Task: estimate the PBE result for Si₂YbZr in Amm2, no. 38 (remark: without LO-TO splitting).
Answer: highest phonon wavenumber at q = 0 (without LO–TO splitting) 376 cm^-1

Q: What does LDA give for MoSn2 in P6222?
A: The calculated Eg (direct) is 0.289 eV.